Crystal  Symmetry  System  Theory  Remark  Highest zone-center phonon [cm-1]
HgSSeZn  P3m1  -  DFT (r2SCAN)  without LO-TO splitting  297
C18H12N6NiS4  P-1  under an applied pressure of 4 GPa  r2SCAN+D3(BJ)  without LO-TO splitting  3387
At2Hg  I-42d  -  HISS  without LO-TO splitting  107
CoMo4Rh  F-43m  -  hybrid DFT (HSE06)  without LO-TO splitting  291
SbScSe3  -  ultrathin sheet, biaxial strain ε∥ = +1.6%  DFT (r2SCAN)  without LO-TO splitting  266
Al3Zn2  P-3m1  -  PET-OMAD-S (machine-learned potential)  without LO-TO splitting  250
Au2GeO3  Imm2  -  MACE-MPA-0 (machine-learned potential)  without LO-TO splitting  644
CH4N2O  P2_12_12  -  r2SCAN+D3(BJ)  without LO-TO splitting  3613
ordered Sr0.8Ba0.2S  I4/m  -  PET-MAD-S 1.6 (machine-learned potential)  without LO-TO splitting  230
Ca4NiS6  R-3c  -  DFT (PBEsol)  without LO-TO splitting  304
BiLi9Sb2  Immm  (001) in-plane biaxial strain of +1.5%, no out-of-plane cell relaxation  DFT (PBEsol)  without LO-TO splitting  390
CaSe5Sn4  R-3m  -  PET-OMat-S (machine-learned potential)  without LO-TO splitting  208
Au2Cu3  C2/m  -  EAM (force field)  without LO-TO splitting  188
CSe2  P4_2/mnm  under an applied pressure of 4 GPa  DFT-LDA  without LO-TO splitting  1298
GaHf4S8  F-43m  -  PET-OMat-S (machine-learned potential)  without LO-TO splitting  323
MgSSeSn  -  ultrathin sheet, biaxial strain ε∥ = +2.25%  PET-OMat-S (machine-learned potential)  without LO-TO splitting  382
InRh4Sc2Zn  R-3m  -  DFT (PBEsol)  without LO-TO splitting  239
Al5IrNb2  C2/m  -  PET-OMat-S (machine-learned potential)  without LO-TO splitting  385
MgS2Sc  R-3m  -  DFT (PBEsol)  without LO-TO splitting  309
SrAu2In2  P4/nmm  -  DFT (PBEsol)  without LO-TO splitting  166
O3RuTi  R3c  -  MACE-MPA-0 (machine-learned potential)  without LO-TO splitting  537
C2H5Cl  P2_1/c  under an applied pressure of 3 GPa  SevenNet-0+D3(BJ) (machine-learned potential)  without LO-TO splitting  3202
CoCuTiZn  F-43m  -  hybrid DFT (HSE06)  without LO-TO splitting  276
B2In2Ru3  Cmmm  -  DFT (PBEsol)  without LO-TO splitting  802